First-principles data

monoclinic Ti3Se4 (C2/m), -0.75% uniaxial strain parallel to [001] | PBEsol+DMFT | long-time d-shell moment in the paramagnet (maximum over sites): 0.529 μ_B | largest instantaneous d-shell magnetic moment: 1.606 μ_B | ratio of the quasiparticle effective mass to the band mass: 1.425
tetragonal PdTl2Br4Cl2 (I4/mmm) | PBEsol+DMFT | long-time d-shell moment in the paramagnet (maximum over sites): 0.000 μ_B | largest instantaneous d-shell magnetic moment: 1.023 μ_B
Ti2S (P63/mmc) | PBEsol+DMFT | long-time d-shell moment in the paramagnet (maximum over sites): 0.131 μ_B | largest instantaneous d-shell magnetic moment: 1.615 μ_B | ratio of the quasiparticle effective mass to the band mass: 1.195
W3Nb (Cmcm) | PBEsol+DMFT | long-time d-shell moment in the paramagnet (maximum over sites): 0.071 μ_B | largest instantaneous d-shell magnetic moment: 1.696 μ_B | ratio of the quasiparticle effective mass to the band mass: 1.017
CuIrBr6 (C2/m) | PBEsol+DMFT | long-time d-shell moment in the paramagnet (maximum over sites): 0.003 μ_B | largest instantaneous d-shell magnetic moment: 0.136 μ_B | ratio of the quasiparticle effective mass to the band mass: 1.000
tetragonal Zn4MnSe4Te (I-4) | PBEsol+DMFT | long-time d-shell moment in the paramagnet (maximum over sites): 4.828 μ_B | largest instantaneous d-shell magnetic moment: 4.846 μ_B
tetragonal MoAg4 (I4/mmm) | PBEsol+DMFT | long-time d-shell moment in the paramagnet (maximum over sites): 0.278 μ_B | largest instantaneous d-shell magnetic moment: 1.856 μ_B | ratio of the quasiparticle effective mass to the band mass: 1.147
orthorhombic CoSbTe (Pmn21), same cell size and shape as IrSbTe | PBEsol+DMFT | long-time d-shell moment in the paramagnet (maximum over sites): 0.128 μ_B | largest instantaneous d-shell magnetic moment: 1.385 μ_B | ratio of the quasiparticle effective mass to the band mass: 1.353
tetragonal La2Ir3PdSi4 (P-4m2) | PBEsol+DMFT | long-time d-shell moment in the paramagnet (maximum over sites): 0.030 μ_B | largest instantaneous d-shell magnetic moment: 0.765 μ_B | ratio of the quasiparticle effective mass to the band mass: 1.003
Fe6SnGe (P4/mmm), on the lattice of Fe6GaGe | PBEsol+DMFT | long-time d-shell moment in the paramagnet (maximum over sites): 1.720 μ_B | largest instantaneous d-shell magnetic moment: 2.272 μ_B
trigonal CV2 (P-3m1), +2.4% uniaxial strain parallel to [0001] | PBEsol+DMFT | long-time d-shell moment in the paramagnet (maximum over sites): 0.137 μ_B | largest instantaneous d-shell magnetic moment: 1.775 μ_B | ratio of the quasiparticle effective mass to the band mass: 1.214
MgVO3 (Cmcm) | PBEsol+DMFT | long-time d-shell moment in the paramagnet (maximum over sites): 1.008 μ_B | largest instantaneous d-shell magnetic moment: 1.584 μ_B
rhombohedral SrNiBr6 (R-3) | PBEsol+DMFT | long-time d-shell moment in the paramagnet (maximum over sites): 0.009 μ_B | largest instantaneous d-shell magnetic moment: 1.111 μ_B
cubic SnFe3 (Pm-3m) | PBEsol+DMFT | long-time d-shell moment in the paramagnet (maximum over sites): 1.764 μ_B | largest instantaneous d-shell magnetic moment: 2.296 μ_B | ratio of the quasiparticle effective mass to the band mass: 4.715
MgFe2Pd9 (P4/mmm) | PBEsol+DMFT | long-time d-shell moment in the paramagnet (maximum over sites): 2.976 μ_B | largest instantaneous d-shell magnetic moment: 3.084 μ_B
MoNiAg2Al6 (Amm2), -2% uniaxial strain along [100] | PBEsol+DMFT | long-time d-shell moment in the paramagnet (maximum over sites): 0.122 μ_B | largest instantaneous d-shell magnetic moment: 1.642 μ_B | ratio of the quasiparticle effective mass to the band mass: 1.069
rhombohedral ordered W0.5Mo0.5STe (R3m) | PBEsol+DMFT | long-time d-shell moment in the paramagnet (maximum over sites): 0.000 μ_B | largest instantaneous d-shell magnetic moment: 1.765 μ_B
SrCaFePbO6 (F-43m) | PBEsol+DMFT | long-time d-shell moment in the paramagnet (maximum over sites): 3.705 μ_B | largest instantaneous d-shell magnetic moment: 3.870 μ_B
monoclinic NaAgMnTe2 (Cm), pressurized to 0.5 GPa | PBEsol+DMFT | long-time d-shell moment in the paramagnet (maximum over sites): 4.807 μ_B | largest instantaneous d-shell magnetic moment: 4.828 μ_B
orthorhombic FeBi2O6 (Pnnm), pressurized to 10 GPa | PBEsol+DMFT | long-time d-shell moment in the paramagnet (maximum over sites): 2.268 μ_B | largest instantaneous d-shell magnetic moment: 2.651 μ_B
orthorhombic ZrNiAs (Cmcm), (001) in-plane biaxial strain of -0.8% | PBEsol+DMFT | long-time d-shell moment in the paramagnet (maximum over sites): 0.066 μ_B | largest instantaneous d-shell magnetic moment: 1.042 μ_B | ratio of the quasiparticle effective mass to the band mass: 1.105
B2 MnRh | PBEsol+DMFT | long-time d-shell moment in the paramagnet (maximum over sites): 3.728 μ_B | largest instantaneous d-shell magnetic moment: 3.868 μ_B
trigonal CoPt (P-3m1) | PBEsol+DMFT | long-time d-shell moment in the paramagnet (maximum over sites): 1.300 μ_B | largest instantaneous d-shell magnetic moment: 1.806 μ_B | ratio of the quasiparticle effective mass to the band mass: 2.802
cubic NbAl3 (Pm-3m) | PBEsol+DMFT | long-time d-shell moment in the paramagnet (maximum over sites): 0.117 μ_B | largest instantaneous d-shell magnetic moment: 1.704 μ_B | ratio of the quasiparticle effective mass to the band mass: 1.070
orthorhombic TiV2Ta3Ge3 (Amm2), strained +2.25% in shear between [001] and [100] | PBEsol+DMFT | long-time d-shell moment in the paramagnet (maximum over sites): 0.637 μ_B | largest instantaneous d-shell magnetic moment: 1.948 μ_B | ratio of the quasiparticle effective mass to the band mass: 1.391
trigonal Hf3NbSe7Te (P3m1) | PBEsol+DMFT | long-time d-shell moment in the paramagnet (maximum over sites): 0.270 μ_B | largest instantaneous d-shell magnetic moment: 1.759 μ_B | ratio of the quasiparticle effective mass to the band mass: 1.170
rhombohedral Ru3Sn4 (R-3m) | PBEsol+DMFT | long-time d-shell moment in the paramagnet (maximum over sites): 0.104 μ_B | largest instantaneous d-shell magnetic moment: 1.437 μ_B | ratio of the quasiparticle effective mass to the band mass: 1.145
CsCl-type RhGa | PBEsol+DMFT | long-time d-shell moment in the paramagnet (maximum over sites): 0.042 μ_B | largest instantaneous d-shell magnetic moment: 1.172 μ_B | ratio of the quasiparticle effective mass to the band mass: 1.091
rhombohedral TaMoCo3Cu (R3m) | PBEsol+DMFT (remark: doubtful: the result may owe much to the strain of another method's geometry) | long-time d-shell moment in the paramagnet (maximum over sites): 0.523 μ_B | ratio of the quasiparticle effective mass to the band mass: 1.639
monoclinic ZnV2Se4 (C2/m), (001) in-plane biaxial strain of +0.5% | PBEsol+DMFT | long-time d-shell moment in the paramagnet (maximum over sites): 0.916 μ_B | largest instantaneous d-shell magnetic moment: 2.046 μ_B | ratio of the quasiparticle effective mass to the band mass: 2.010
cubic Sr2TiNbO6 (Fm-3m) | PBEsol+DMFT | long-time d-shell moment in the paramagnet (maximum over sites): 0.157 μ_B | largest instantaneous d-shell magnetic moment: 1.433 μ_B | ratio of the quasiparticle effective mass to the band mass: 1.233
orthorhombic Ti3InO (Cmcm), pressurized to 6 GPa | PBEsol+DMFT | long-time d-shell moment in the paramagnet (maximum over sites): 0.234 μ_B | largest instantaneous d-shell magnetic moment: 1.644 μ_B | ratio of the quasiparticle effective mass to the band mass: 1.290